DFT results

In2GaAlSb4 (Pmm2) | PBEsol | Hill shear modulus 23.68 GPa | modulus of elasticity (Hill average) 60.41 GPa
WRuIrPt (Pmm2) | MACE-MPA-0 (machine-learned potential) | Hill shear modulus 153.2 GPa | modulus of elasticity (Hill average) 400.8 GPa | Poisson's ratio (Hill) 0.308 | speed of sound (longitudinal, polycrystalline) 5.403 km/s | S-wave velocity of the polycrystalline material 2.847 km/s | elastic Debye temperature θD 386.3 K
CaPb3 (Pm-3m) | MACE-MPA-0 (machine-learned potential) | Hill shear modulus 14.91 GPa | modulus of elasticity (Hill average) 39.25 GPa | elastic stiffness constant C11 50.20 GPa | elastic stiffness constant C12 28.33 GPa | elastic stiffness constant C44 18.34 GPa | Poisson's ratio (Hill) 0.316
rhombohedral NbO8Zr3 (R-3m, No. 166) | SevenNet-0 (machine-learned potential) | Hill shear modulus 87.84 GPa | modulus of elasticity (Hill average) 232.3 GPa | elastic stiffness constant C11 328.3 GPa | elastic stiffness constant C12 142.6 GPa | elastic stiffness constant C13 179.2 GPa | elastic stiffness constant C33 299.6 GPa
trigonal Ga3InSSe3 (P3m1, No. 156) | PET-OMAD-S+D3(BJ) (machine-learned potential) | Hill shear modulus 21.64 GPa | modulus of elasticity (Hill average) 54.69 GPa | elastic stiffness constant C11 90.66 GPa | elastic stiffness constant C12 31.20 GPa | elastic stiffness constant C13 16.29 GPa | elastic stiffness constant C33 54.17 GPa
trigonal CuTe6Zn5 (P3m1, No. 156) | PET-OMat-S (machine-learned potential) | Hill shear modulus 17.66 GPa | modulus of elasticity (Hill average) 46.65 GPa | elastic stiffness constant C11 69.12 GPa | elastic stiffness constant C12 37.20 GPa | elastic stiffness constant C13 22.43 GPa | elastic stiffness constant C33 88.64 GPa
trigonal CaMg2Sb2 (P-3m1, No. 164) | PBEsol | Hill shear modulus 27.45 GPa | modulus of elasticity (Hill average) 67.83 GPa | elastic stiffness constant C11 82.78 GPa | elastic stiffness constant C12 29.71 GPa | elastic stiffness constant C13 23.22 GPa
niningerite (MgS) | PBE | Hill shear modulus 52.18 GPa | modulus of elasticity (Hill average) 127.0 GPa | elastic stiffness constant C11 140.5 GPa | elastic stiffness constant C12 41.79 GPa | elastic stiffness constant C44 54.16 GPa
monoclinic AlIn2N4Sc (Pm, No. 6) | PET-OMat-S (machine-learned potential) | Hill shear modulus 59.85 GPa | modulus of elasticity (Hill average) 156.6 GPa
rhombohedral CuTiW2 (R3m, No. 160) | EAM (force field) | Hill shear modulus 45.49 GPa | modulus of elasticity (Hill average) 121.3 GPa | elastic stiffness constant C11 210.8 GPa | elastic stiffness constant C12 94.43 GPa | elastic stiffness constant C13 69.51 GPa | elastic stiffness constant C33 207.5 GPa
orthorhombic BrCl2Na3 (Immm, No. 71) | WC | Hill shear modulus 13.64 GPa | modulus of elasticity (Hill average) 34.20 GPa
rhombohedral Pb2SSe (R-3m, No. 166) | PBE | Hill shear modulus 28.62 GPa | modulus of elasticity (Hill average) 72.06 GPa | elastic stiffness constant C11 85.90 GPa | elastic stiffness constant C12 26.40 GPa | elastic stiffness constant C13 37.40 GPa
tetragonal Fe2MnNi3 (P4/mmm, No. 123) | PET-OMat-S (machine-learned potential) | Hill shear modulus 77.21 GPa | modulus of elasticity (Hill average) 198.4 GPa | elastic stiffness constant C11 274.5 GPa | elastic stiffness constant C12 19.28 GPa | elastic stiffness constant C13 145.9 GPa | elastic stiffness constant C33 273.4 GPa
hexagonal NbP3Ta2 (P-6, No. 174) | PET-OMat-S (machine-learned potential) | Hill shear modulus 36.55 GPa | modulus of elasticity (Hill average) 101.7 GPa | elastic stiffness constant C11 180.2 GPa | elastic stiffness constant C12 153.8 GPa | elastic stiffness constant C13 115.9 GPa | elastic stiffness constant C33 275.5 GPa
GaAlNP (P3m1) | LDA (remark: doubtful) | Hill shear modulus 56.63 GPa | modulus of elasticity (Hill average) 145.3 GPa | elastic stiffness constant C11 174.5 GPa | elastic stiffness constant C12 77.19 GPa | elastic stiffness constant C13 59.72 GPa | elastic stiffness constant C33 272.9 GPa
tetragonal Ag6InPb (P4/mmm, No. 123) | PET-OMAD-S (machine-learned potential) | Hill shear modulus 18.40 GPa | modulus of elasticity (Hill average) 51.54 GPa | elastic stiffness constant C11 100.7 GPa | elastic stiffness constant C12 82.25 GPa | elastic stiffness constant C13 76.94 GPa | elastic stiffness constant C33 103.4 GPa